Calculated properties

crystal & space group & system & method & remark & transition level above valence band (+1/0) [eV] & transition level below conduction band (+1/0) [eV] \\
\hline
CuInO$_{8}$W$_{2}$ & C2/c & point defect Mg$_{Cu}$ & HSE06 & further charges may be stable & 1.61 & 0.07 \\